At the DFT-HSE06 level, a Ge dangling bond (backed by two Si and one Ge) near the interface of SiO2 on relaxed Si0.5Ge0.5(001) (0.9 Å into the Si0.5Ge0.5 from interface 1, total charge 0, reaction: Ge-H + H2O → Ge-OH + H2) (remark: one path at one site in one model; not checked against measurements) shows an E_rel of the initial state (ref. charge-neutral passivated site alone and free H2O) of -0.12 eV, a transition-state energy relative to the isolated neutral passivated site and gas-phase H2O of 2.08 eV and an EFS relative to isolated neutral passivated site + H2O(g) of 1.19 eV.